Simulation summary

Q: What does transition-state theory on optB88-vdW//r2SCAN+rVV10 (no better than guessing on published processes) give for the initial uptake of hydridodimethylaluminium with no inhibitor on clean TiN(100) slab versus an a-Si<sub>3</sub>N<sub>4</sub> slab with mixed termination (4.3 NH<sub>2</sub> + 4.3 NH per nm²) (at 10 Pa precursor) (remark: r2SCAN+rVV10 missed its lab check on sticking probabilities; first steps on ideal surfaces, not a film's selectivity; one patch of a glass that a learned potential made; the limits are for a further step that takes 1 s or no time; the slab has a lower form; this approach missed its lab check on selectivity; uptake on Si3N4 may be too high; uptake on TiN(100) may be too high)?
A: The lower bound on log₁₀(r_TiN(100)/r_Si<sub>3</sub>N<sub>4</sub>) at 350 °C is -2.6 and the log10 of the TiN(100)/Si<sub>3</sub>N<sub>4</sub> uptake rate ratio, upper limit, at 350 °C is 0.0.